We ran r²SCAN on HSE06 geometries on a vacancy on the B sublattice next to an O atom occupying a N lattice site in BN (F-43m) (charge -1, spin 1/2, about Cs symmetry, nucleus: N with 3 B at 1.51 to 1.52 Å, with the most spin) (remark: in a test radical the isotropic part was over 25% off the all-electron value) and found that its isotropic ¹⁴N hfcc is 63.6 MHz and its dipolar hyperfine coupling T of ¹⁴N (A∥ = A_iso + 2T) is 30.8 MHz. When Ca on Al's site next to S on N's site in wurtzite AlN (P63mc) (charge +1, spin 1/2, about Cs symmetry, nucleus: N with 3 Al at 1.83 to 1.85 Å and 1 Ca at 2.16 Å, 3.78 Å from the atom with the most spin, mean of 2 alike) is calculated with PBEsol on HSE06 geometries, the isotropic ¹⁴N hfcc is 1.29 MHz, the dipolar hyperfine coupling T of ¹⁴N (A∥ = A_iso + 2T) is 3.64 MHz, the ¹⁴N nuclear quadrupole coupling constant is -0.68 MHz and the spin density integrated over the atom's Voronoi cell is 0.077 electrons. We ran DD-PBE0 on HSE06 geometries on a Mg atom occupying a Si lattice site next to a C atom occupying a N lattice site in beta-Si3N4 (P6_3/m) (charge 0, spin 1/2, on the N site with 3 Si at a mean 1.73 Å, about C1 symmetry, nucleus: N with 3 Si at 1.73 to 1.74 Å, 2.75 Å from the atom with the most spin) and found that its isotropic ¹⁴N hfcc is 9.96 MHz, its dipolar hyperfine coupling T of ¹⁴N (A∥ = A_iso + 2T) is 2.92 MHz, its ¹⁴N nuclear quadrupole coupling constant is -2.15 MHz and its spin density integrated over the atom's Voronoi cell is 0.052 electrons. We ran r²SCAN on HSE06 geometries on a vacancy on the Ga sublattice next to an In atom occupying a Ga lattice site in hexagonal GaN (charge 0, spin 3/2, about Cs symmetry, nucleus: N with 3 Ga at 1.92 to 1.93 Å, 3.61 Å from the atom with the most spin, mean of 2 alike) (remark: in a test radical the isotropic part was over 25% off the all-electron value) and found that its isotropic ¹⁴N hfcc is 19.6 MHz and its dipolar hyperfine coupling T of ¹⁴N (A∥ = A_iso + 2T) is 11.7 MHz.